Simulation summary

When a (1-11)-oriented Ir5Si4 surface (space group P-1) is calculated with DFT-r2SCAN, the vacuum work function is 4.83 eV.

We ran DFT-r2SCAN on a (20-21)-oriented LaNi2Ir3 surface (space group P6/mmm) (no spin) and found that its vacuum work function is 4.05 eV.

When a (10-13)-oriented ordered Zr0.5Ti0.5N surface (space group P6_3/mmc) is calculated with DFT-r2SCAN, the vacuum work function is 3.16 eV.

We ran DFT-r2SCAN on a (100)-oriented Ba4Pt6O19 surface (space group I23) and found that its vacuum work function is 5.49 eV.

We ran DFT-r2SCAN on a (100)-oriented Ga5O6 surface (space group C2/m) and found that its vacuum work function is 4.22 eV.

When a (2-1-13)-oriented SnGe6 surface (space group R-3) is calculated with r²SCAN+rVV10, the vacuum work function is 4.50 eV.

When a (0001)-oriented Ba4ScHfTa2O12 surface (space group R-3m) is calculated with DFT-r2SCAN, the vacuum work function is 3.06 eV.

When the (210) surface of Nb3Ni6Al2 (space group Im-3m) (no spin) is calculated with DFT-r2SCAN, the vacuum work function is 4.30 eV.

When a (211)-oriented Ca2Rh6B surface (space group Fm-3m) is calculated with DFT-PBEsol, the vacuum work function is 3.89 eV.

When a (01-11)-oriented NaTi2O3 surface (space group P-3m1) is calculated with DFT-r2SCAN, the vacuum work function is 2.13 eV.

We ran DFT-r2SCAN on a (112)-oriented LaPtIn2 surface (space group Cmcm) and found that its vacuum work function is 3.67 eV.

When a (010)-oriented FeRuIrGe surface (space group P2_1/m) is calculated with DFT-r2SCAN, the vacuum work function is 4.90 eV.

We ran r²SCAN+rVV10 on a (001)-oriented RbRh2Sb2 surface (space group I4/mmm) and found that its vacuum work function is 1.43 eV.

We ran DFT-r2SCAN on a (001)-oriented Ti9O2N8 surface (space group P-1) and found that its vacuum work function is 3.16 eV.

When a (110)-oriented FeCoAs surface (space group F-43m) is calculated with DFT-r2SCAN, the vacuum work function is 4.46 eV.

When a (110)-oriented HfSb2 surface (space group I4/mcm) is calculated with r²SCAN+rVV10, the vacuum work function is 4.63 eV.